{"formula": "Sn3Au4Sr2Sb", "sg": "P-4m2, tetragonal", "xc": "r2SCAN", "ε′(633 nm)": -5.0, "imaginary relative permittivity (2nk) at 633 nm": 14}
{"formula": "AgY8Ge3Te4", "sg": "R-3m, rhombohedral", "xc": "r2SCAN+rVV10", "ε′(633 nm)": 6.2, "imaginary relative permittivity (2nk) at 633 nm": 10}
{"formula": "Pt3Mg5", "sg": "I4/mcm, tetragonal", "xc": "r2SCAN", "ε′(633 nm)": -8.3, "imaginary relative permittivity (2nk) at 633 nm": 9.7}
{"formula": "Zn5CuSc6", "sg": "Cmmm, orthorhombic", "xc": "r2SCAN", "ε′(633 nm)": 1.6, "imaginary relative permittivity (2nk) at 633 nm": 15}
{"formula": "Y3Cu2Zn7", "sg": "R-3m", "xc": "r2SCAN", "ε′(633 nm)": -10, "imaginary relative permittivity (2nk) at 633 nm": 8.9}
{"formula": "AlPdCoSc", "sg": "F-43m, cubic", "xc": "r2SCAN", "ε′(633 nm)": -0.55, "imaginary relative permittivity (2nk) at 633 nm": 14}
{"formula": "Zn3Ni4Mg", "sg": "P4/mmm, tetragonal", "xc": "r2SCAN", "ε′(633 nm)": -8.5, "imaginary relative permittivity (2nk) at 633 nm": 14}
{"formula": "In2Pd4MgY", "sg": "R-3m, rhombohedral", "xc": "r2SCAN", "ε′(633 nm)": -7.5, "imaginary relative permittivity (2nk) at 633 nm": 12}